We ran LAK on r2SCAN geometries on an O atom (bonded to 1 In, 2 Ga and 1 Zn; 2.70 Å from the defect) at an O vacancy with one H 6.0 Å away (charge -1; as H on metal; the missing O was bonded to 1 In and 2 Ga; the metals nearest to the vacant site are In at 2.0 Å, Zn at 2.3 Å, Ga at 2.5 Å, Ga at 3.0 Å and In at 3.1 Å) in amorphous In-Ga-Zn oxide (In:Ga:Zn = 2:3:1) (remark: such values missed their lab check; a learned potential made the glass; it may ionize in a larger cell; metals trap two of the electrons, and in HSE06 such forms are almost never as stable as charge +1) and found that its quadrupole coupling C_Q of ¹⁷O is 1.70 MHz. We ran HSE06 on r2SCAN geometries on an O atom (bonded to 1 Ga and 3 Zn at 1.90 to 2.11 Å) in amorphous 2:1:3 indium-gallium-zinc oxide (pristine, quenched model 3) (remark: such values missed their lab check; a learned potential made the glass) and found that its quadrupole coupling C_Q of ¹⁷O is -1.72 MHz. We ran LAK on r2SCAN geometries on an O atom (bonded to 2 In and 1 Ga; 2.55 Å from the defect) at an O vacancy holding two H (charge 0; as two H on metals; the missing O was bonded to 1 In and 2 Ga; nearest metals Ga at 2.0 Å, Ga at 2.2 Å, In at 2.3 Å, Ga at 2.8 Å and Ga at 3.5 Å) in amorphous In-Ga-O with In:Ga = 1:2 (remark: such values missed their lab check; a learned potential made the glass) and found that its quadrupole coupling C_Q of ¹⁷O is 4.43 MHz. When an O atom (bonded to 1 Ga and 3 Zn; 3.66 Å from the defect) at interstitial H (charge -1; as a hydroxyl; nearest metals Zn at 2.5 Å, Zn at 2.5 Å, Zn at 2.8 Å, Zn at 2.9 Å and Ga at 3.0 Å) in amorphous Ga-Zn-O with Ga:Zn = 1:5 is calculated with HSE06 on r2SCAN geometries (remark: such values missed their lab check; a learned potential made the glass; metals trap two of the electrons, and in HSE06 such forms are almost never as stable as charge +1; includes a lasting rearrangement of the glass), the quadrupole coupling C_Q of ¹⁷O is 2.17 MHz. When an O atom (bonded to 1 In, 1 Ga and 1 Zn; 2.98 Å from the defect) at an O vacancy holding two H (charge +2; as one H on metal and a hydroxyl; the missing O was bonded to 3 In and 1 Zn; nearest metals Zn at 1.9 Å, In at 2.1 Å, In at 2.2 Å, Ga at 3.7 Å and In at 3.8 Å) in amorphous In-Ga-Zn oxide (In:Ga:Zn = 2:1:2) is calculated with HSE06 on r2SCAN geometries (remark: such values missed their lab check; a learned potential made the glass), the quadrupole coupling C_Q of ¹⁷O is 4.60 MHz. When an O atom (bonded to 3 In; to 3 In and 1 Ga without the defect; 3.66 Å from the defect) at interstitial H (charge -1; as H on metal; nearest metals In at 2.0 Å, In at 2.0 Å, Ga at 3.0 Å, Ga at 3.2 Å and In at 3.5 Å) in amorphous In-Ga-O with In:Ga = 2:1 is calculated with HSE06 on r2SCAN geometries (remark: such values missed their lab check; a learned potential made the glass; usually not the lowest form at this charge; includes a lasting rearrangement of the glass; the sign means little, as η is near 1), the quadrupole coupling C_Q of ¹⁷O is 3.01 MHz. When an O atom (bonded to 1 In and 3 Zn; 2.84 Å from the defect) at an O vacancy holding one H (charge -1; as H on metal; the missing O was bonded to 4 Zn; nearest metals Zn at 1.8 Å, Zn at 1.8 Å, Zn at 2.0 Å, Zn at 2.1 Å and Zn at 2.9 Å) in amorphous In-Zn oxide (In:Zn = 1:2) is calculated with r²SCAN (remark: such values missed their lab check; a learned potential made the glass; it may ionize in a larger cell; metals trap two of the electrons, and in HSE06 such forms are almost never as stable as charge +1), the quadrupole coupling C_Q of ¹⁷O is -2.21 MHz and the field-gradient asymmetry η is 0.72. When an O atom (bonded to 3 In and 1 Ga; to 2 In and 1 Ga without the defect; 2.56 Å from the defect) at an O vacancy holding one H (charge +1; as H on metal; the missing O was bonded to 3 In and 1 Ga; nearest metals Ga at 2.0 Å, In at 2.1 Å, In at 2.2 Å, In at 2.4 Å and In at 3.6 Å) in amorphous In-Ga-O with In:Ga = 3:1 is calculated with HSE06 on r2SCAN geometries (remark: such values missed their lab check; a learned potential made the glass), the quadrupole coupling C_Q of ¹⁷O is 2.96 MHz. We ran r²SCAN on an O atom (bonded to 1 In, 1 Ga and 2 Zn; 3.75 Å from the defect) at interstitial H (charge -1; as H on metal; nearest metals In at 1.8 Å, Zn at 2.5 Å, Ga at 2.9 Å, In at 3.1 Å and Ga at 3.1 Å) in a-InGaZnO<sub>4</sub> model prepared by cooling at 3 K/ps (remark: such values missed their lab check; a learned potential made the glass; usually not the lowest form at this charge; includes a lasting rearrangement of the glass; the sign means little, as η is near 1) and found that its quadrupole coupling C_Q of ¹⁷O is -3.20 MHz and its field-gradient asymmetry η is 0.93. When an O atom (bonded to 3 In and 1 Zn at 2.02 to 2.63 Å) in amorphous In-Zn-O with In:Zn = 5:1 (pristine, quenched model 5) is calculated with HSE06 on r2SCAN geometries (remark: such values missed their lab check; a learned potential made the glass), the quadrupole coupling C_Q of ¹⁷O is 3.33 MHz. We ran HSE06 on r2SCAN geometries on an O atom (bonded to 1 In and 3 Zn; 2.77 Å from the defect) at an O vacancy with one H 2.1 Å away (charge -1; as H on metal; the missing O was bonded to 1 In and 3 Zn; the metals nearest to the vacant site are Zn at 1.6 Å, Zn at 1.9 Å, In at 2.0 Å, Zn at 2.7 Å and Zn at 3.3 Å) in amorphous 3:1:1 indium-gallium-zinc oxide (remark: such values missed their lab check; a learned potential made the glass; it may ionize in a larger cell; metals trap two of the electrons, and in HSE06 such forms are almost never as stable as charge +1) and found that its quadrupole coupling C_Q of ¹⁷O is 2.76 MHz. When an O atom (bonded to 3 Ga and 1 Zn at 1.85 to 2.45 Å) in amorphous Ga-Zn oxide (Ga:Zn = 5:1) (defect-free, quenched sample 3) is calculated with r²SCAN (remark: such values missed their lab check; a learned potential made the glass), the quadrupole coupling C_Q of ¹⁷O is 3.94 MHz and the field-gradient asymmetry η is 0.19.